How well do first-principles methods describe BeS (F-43m)?

Band gap
- lab: 5.5 eV
- calculated, HSE06: 4.08 eV
- calculated, r²SCAN+rVV10: 3.53 eV
- calculated, dielectric-dependent hybrid r²SCAN: 4.77 eV